Simulation summary

## HfZr [P-6m2, no. 187], (20-21) surface plane
DFT (r2SCAN) results
surface energy: 1.9 J/m2

## LiNb₂O₅ [Cmcm, no. 63], (023) surface plane
DFT (r2SCAN) results
surface energy: 0.9 J/m2

## K₃AlO₃ [C2/m, no. 12]
DFT (r2SCAN) results
magnetic moment: 0.0 μB/atom

## SrPb3S4 [R-3m], neutral S vacancy
r2SCAN+rVV10 results
change of the net moment by a vacancy: 0.00 μB

## TlAg₁₅Ga₁₆Se₂₄S₈ [P1, no. 1], gap: HSE06, wavelength: 589, thickness: 500
an independent-particle absorption spectrum (r2SCAN, shifted to HSE06's gap) results
calculated height of the onset of absorption above the band gap: 0.29 eV
refractive index at 589 nm: 2.97
birefringence at 589 nm: 0.180

## Cs₂LiVO₄ [Cmc2₁, no. 36], hydrogen interstitial (Hᵢ)
the study of a defect (r2SCAN, against HSE06's band edges) results
defect's formation energy in mid-gap, under the growth that favours it: 1.15 eV

## Bi3InSe6 [R3m]
r2SCAN+rVV10 results
shear modulus: 16 GPa
Young's modulus: 41 GPa

## SrPd₅ [P6/mmm, no. 191]
r2SCAN+rVV10 results
magnetic moment: 0.0 μB/atom